Calculated properties

With LAK on r2SCAN geometries, we obtain for a Ga atom (with a share of the trapped electrons; neighbours O at 1.93, 1.94 and 2.00 Å; nearest metal In at 2.66 Å; 2.24 Å from the defect) at an O vacancy holding one H (charge -1; as H on metal; the missing O was bonded to 2 In and 1 Ga; nearest metals In at 2.0 Å, Ga at 2.2 Å, In at 2.3 Å, In at 3.4 Å and Ga at 3.6 Å) in amorphous In-Ga-Zn oxide (In:Ga:Zn = 3:1:1) (remark: such values missed their lab check; a learned potential made the glass; metals trap two of the electrons, and in HSE06 such forms are almost never as stable as charge +1) a ⁷¹Ga NMR quadrupolar coupling parameter C_Q of 15.5 MHz and an electric-field-gradient (EFG) asymmetry η of 0.16. Calculations on the ligand transfer F* + SiF2Cl2 → Cl* + SiF3Cl, which hands Cl to a top La atom (originally bonded to 9 F) on LaF3(0001) slab (1.33 nm² supercell) with RPBE//r2SCAN+rVV10 (remark: r2SCAN+rVV10 missed its lab check on barriers; a higher saddle may lie on the way; a more strongly bound state lies off this path; other bonds change too) yield an Ea,overall (largest rise from any state to a later one, incl. desorption) of 0.58 eV. Calculations on the reaction Ta(NH2)Cp(CO)2* → TaCp(NH)(CO)2* + H* on N-terminated ε-TaN(10-11) with harmonic transition-state theory on r2SCAN+rVV10//rev-vdW-DF2 (remark: the same calculation in rev-vdW-DF2 missed its lab check on barriers) yield a log10 k_fwd (s⁻¹) at 200 °C of 10.3, a log10 k_fwd (s⁻¹) at 300 °C of 10.6, a log10 k_fwd (s⁻¹) at 400 °C of 10.9 and a base-10 logarithm of the per-site reverse rate constant in s⁻¹ at 300 °C and unit coverages of -0.6. Calculations on interstitial O in the HfO2/Si(001) interface region (0.7 Å into the Si from interface 1, the upper (001) face of Si against HfO2, bonded to 2 Hf + 1 Si at charge 0, bonded to 3 Hf at charge -2) with HISS (remark: one site in one model; a metastable level in HSE06; includes a wider rearrangement of the stack; its rebonding leaves an atom further out short of a bond; not converged with the cell's size; its depth differs with its charge; the same calculation in HSE06 missed its lab check) yield an energy of the -1/-2 charge transition level above the valence-band maximum of silicon of 0.71 eV. Calculations on the step SiH3Cl* → SiH3* + Cl* on O-precovered CsCl-type RuSi(110) (Ru/Si termination, 13.4 O nm⁻²) (supercell area of 0.97 nm²) with harmonic transition-state theory on rev-vdW-DF2 (remark: this method missed its lab check on clean surfaces' barriers; the surface itself rearranges; the layer rearranges into a lower form than its reference; it may split as it lands; the layer has a lower arrangement that the search missed; the barrier may be too high, as the path starts above the reactants' lowest state; counts from the reactant's rearranged layer; the top may be too high, as its layer is in a higher form than the reactant's; may include a further rebuilding of the surface) yield a log10 k_fwd (s⁻¹) at 200 °C of -15.7, a log10 k_fwd (s⁻¹) at 300 °C of -11.0 and a log10 k_fwd (s⁻¹) at 400 °C of -7.7. With HSE06, we obtain for an interstitial Au atom in 4H-SiC (4H polytype, charge +2, spin 1/2, about Cs symmetry, nucleus: C with 4 Si at 1.88 to 1.89 Å, 2.86 Å from the atom with the most spin) a ¹³C hyperfine A-tensor eigenvalue closest to zero of 9.15 MHz, an intermediate-magnitude principal value of the ¹³C hyperfine tensor of 9.35 MHz, an A(¹³C) principal value (largest in magnitude) of 21.1 MHz and a core spin-polarisation contribution to the ¹³C Fermi contact term of -4.07 MHz. With binary-encounter-Bethe (BEB) theory on Hartree-Fock orbitals with an ωB97M-V threshold, we obtain for gaseous SiH3(tBu) (name: (tert-butyl)silane) (remark: this method missed its lab check) a maximum total EI cross section of 14.8 Å². Calculations on Mn migration by the interstitial mechanism in Ta (space group P42/mnm) with PBEsol on r2SCAN geometries (remark: not checked against measurements; activation energies built on it missed their lab check) yield a migration energy along [001] of 1.36 eV and a migration energy for three-dimensional diffusion of 1.39 eV. With HSE06, we obtain for a Sc-on-Al substitution in alpha-Al2O3 (net spin moment: 0 μB for charge 0, 1 μB for charge -1) a charge-state transition level (1-/0) referenced to the VBM of 7.65 eV and a charge-state transition level (1-/0) under the CBM of 0.46 eV. Calculations on an ordered monolayer of the alcohol C8H18O (R-OH → RO* + ½ H2, R = octyl) on bare Mo(110) surface (grafting density 3.58 molecules/nm², 1 per simulation cell) with optB88-vdW on rev-vdW-DF2 geometries (remark: not checked against measurements) yield an energy change per molecule on reaction of the gas with the uncoated surface (negative if energy is released) of -2.62 eV. Calculations on HCOOH(ads) on Cl-precovered Rh(211) with an Cl areal density of 5.6 × 10^14 cm⁻² (supercell area of 1.07 nm²) with rev-vdW-DF2 (remark: this method missed its lab check on clean surfaces) yield a chemisorption or physisorption energy (negative if bound) of -0.56 eV and a ΔΔE_ads vs. clean surface (positive = weaker binding) of 0.43 eV. Calculations on the Al–N complex (Al_Si–N_O) in Hf1 O4 Si1 (space group I41/amd) (charge +3, spin 1/2, about C1 symmetry, nucleus: Hf with 8 O at 2.07 to 2.64 Å, 3.44 Å from the atom with the most spin) with PBEsol on HSE06 geometries (remark: the isotropic part lacks core polarization) yield an isotropic component of the ¹⁷⁷Hf hyperfine tensor of 8.65 MHz and a dipolar ¹⁷⁷Hf hyperfine coupling constant T (A∥ = a_iso + 2T) of 1.76 MHz.